Calculations on the reaction CCC(CH3)CO* + O* → CCC(CH2)CO* + OH* on Ru(10-15) with RPBE//rev-vdW-DF2 yield an activation barrier from reactants adsorbed at infinite separation of 1.71 eV.
With rev-vdW-DF2, we obtain for the reaction N(CH3)2* + NH3* → HN(CH3)2* + NH2* on Mo(110) (remark: this method missed its lab check) an activation barrier from reactants adsorbed at infinite separation of 0.80 eV.
With rev-vdW-DF2, we obtain for the reaction Ir(EtCp)(chd)* + O* → Ir(chd)* + cyclo[C(CH2CH3)(O)CHCHCHCH]* on Ir(111) (chd: 1,3-cyclohexadiene) (remark: this method missed its lab check; the path may rise further; only an estimate, as no saddle converged) an activation barrier from reactants adsorbed at infinite separation of 0.99 eV.
With r²SCAN+rVV10//rev-vdW-DF2, we obtain for CH3CH* + O* -> CH3C* + OH* on Rh (111) (remark: the same calculation in rev-vdW-DF2 missed its lab check; only an estimate, as no saddle converged; the slab's lower magnetic state isn't used) an activation barrier from reactants adsorbed at infinite separation of 0.83 eV.